Calculated properties

Q: What does r²SCAN+rVV10 give for the reaction Si-N + HCl → Si-Cl + H-N of one molecule with one Si-N bond in amorphous SiOCN with 11% H (modelled as Si40O40N18C10H14) (at one 1.72 Å bond picked as typical, with the attacked Si bonded to 2 O and 2 N, and the leaving N to 3 Si at angles of 122° and 127° to the bond, with the molecule beside it, before it reacts) (remark: the glass is a bond-switching model)?
A: The Bader charge on Si at the site of attack is 3.18 e, the q_Bader(leaving N) is -2.30 e, the Bader charge q of the Cl from the incoming molecule is -0.42 e and the q_Bader(transferred H) is 0.40 e.